Computed values

[RPBE] OH/Rh(111), clean surface, coverage 1.01 per nm², intact: shortest bond from adsorbate O to surface Rh = 2.17 Å